Within DD-r2SCANH, CmCl3 [P63/m, no. 176] is found to have a calculated bandgap energy of 6.30 eV.
Within DFT-r2SCAN, the (110) surface of MgIrRhAl [F-43m] (4.3 Å film) is found to have an electronic DOS in a window of about ±0.2 eV centered on the Fermi energy of 0.869 states/eV per atom.
Within DFT-HSE06, the (100) surface plane of MgGa2SiN4 [I-42m, no. 121] (slab thickness = 4.5 Å) (remark: doubtful: it includes the strain energy of another functional's geometry) is found to have an E_surf of 3.39 J/m2.
Ag substituting for Pd in HfPdCu [P4/nmm] (1 in 8) was studied in r2SCAN+rVV10, where its substitution energy equals 1.35 eV.
The (010) surface of Ta3Nb2VC6 [C2/m] (4.7 Å film) was studied in DFT-HSE06, where its WF equals 4.07 eV.
Within DFT-r2SCAN, the (11-20) surface plane of ordered Rb0.5K2.5P [P3m1, no. 156] (slab thickness = 5.7 Å) is found to have an IP of 1.79 eV.
Within DFT-r2SCAN, LuNbO4 [C2/m, no. 12] is found to have an average volume per atom of 14.8 Å³ per atom.
Within LAK, a substitutional Si impurity at the Se site (SiSe) in Bi2O2Se [I4/mmm, no. 139] (1 out of 5) (remark: doubtful: differences from other cells or methods may come from unequal k-meshes, smearings or other settings) is found to have a largest local spin magnetic moment μ_spin of 0.375 Bohr magnetons.
The (110) surface of Gd3CuO6 [P-1] (5.9 Å film) was studied in DFT-PBEsol (remark: doubtful: the cells may differ in a second way, such as a distortion that only some of them made, so their differences needn't come from the stated change), where its mean NN distance equals 2.029 Å, its distance between the top and bottom atomic planes of the slab equals 4.784 Å and its smallest interatomic separation equals 1.823 Å.
Zr3Mn2Au [P4/mmm] was studied in DFT-r2SCAN, where its electronic DOS in a window of about ±0.2 eV centered on the Fermi energy equals 0.624 states/eV per atom, its arithmetic mean of the Voigt and Reuss shear moduli equals 47.62 GPa, its polycrystalline Young's modulus (Hill) equals 129.2 GPa, its c11 equals 255.2 GPa, its c12 equals 76.74 GPa and its c13 equals 116.8 GPa.
Within DFT-r2SCAN, a neutral vacancy on the Ag sublattice (VAg) (site 1 of 4) in Ag9In2Bi [P4/mmm, no. 123] (24-atom host supercell) is found to have a mean outward NN displacement Δr around the defect of -0.017 Å and a maximum displacement of a host atom from its unrelaxed position of 0.031 Å.
A substitutional Tl impurity at the Al site (TlAl) in UNi4Al [F-43m, no. 216] (1 out of 4) was studied in DFT (LDA), where its substitution energy equals 1.33 eV.
Within DFT-r2SCAN, the (11-20) surface plane of PdSnSe2 [R-3m, no. 166] (slab thickness = 7.9 Å) is found to have a mean NN distance of 2.598 Å, a distance between the top and bottom atomic planes of the slab of 5.987 Å and a smallest interatomic separation of 2.548 Å.
Within DFT-r2SCAN, Ba5Pd2Au [Fmmm, no. 69] is found to have an a-axis lattice constant of 12.01 Å, a b lattice parameter of 12.01 Å and a lattice parameter c of 16.05 Å.
The (110) surface plane of Y3Ru2Zn [P4/mmm, no. 123] (slab thickness = 4.8 Å) was studied in r2SCAN+SOC, where its calculated bandgap energy equals 0.00 eV.
Within vdW-DF, the (11-20) surface plane of LaYNi4Sn2 [P-6m2, no. 187] (slab thickness = 6.5 Å) is found to have a calculated bandgap energy of 0.00 eV.
Within DFT-HSE06, a substitutional Cu impurity at the In site (CuIn) in wurtzite InAs [P63mc, no. 186] (1 out of 18) (remark: doubtful: it includes the strain energy of another functional's geometry) is found to have a substitution energy of 2.26 eV.
The (110) surface plane of In6P2As3Sb [P2/m, no. 10] (slab thickness = 3.4 Å) was studied in DFT-PBEsol, where its mean NN distance equals 2.615 Å, its distance between the top and bottom atomic planes of the slab equals 4.551 Å and its smallest interatomic separation equals 2.490 Å.
Within rMS-RPBEl, the (11-20) surface plane of In2Se [P-3m1, no. 164] (slab thickness = 8.1 Å) is found to have a calculated bandgap energy of 0.00 eV.
Within DFT-r2SCAN, a neutral interstitial N atom (N_i) in Ta4Nb2C3 [P31m, no. 157] (27-atom host supercell) is found to have an electronic DOS in a window of about ±0.4 eV centered on the Fermi energy of 0.324 states/eV per atom.
Within DFT-r2SCAN, a (010) film of Pt5In (about 12 Å thick, with Ag for the outermost Pt) is found to have a WF of 4.17 eV.
Within DFT-r2SCAN, MgZn7O8 [Cm] is found to have an a-axis lattice constant of 21.54 Å, a b lattice parameter of 3.243 Å and a lattice parameter c of 5.605 Å.
Hf3Ta2Se10 [C2/m] was studied in optB88-vdW, where its calculated bandgap energy equals 0.00 eV.
Within DFT-r2SCAN, neutral antisite As on the P sublattice (AsP) in ordered AlP0.5As0.5 [R-3m, no. 166] (32-atom host supercell) is found to have an electronic DOS in a window of about ±0.4 eV centered on the Fermi energy of 0.281 states/eV per atom.